Compound, System, Theory, Remark, ΔE vs. 0.25 SrZrO3 (perovskite) + 0.75 BaZrO3 (perovskite) [meV per formula unit]
perovskite SrZrO3 with 6 Ba for Sr in 8 formula units, "one quasi-random cell, stress-free", r²SCAN+rVV10, not checked against measurements, 47.5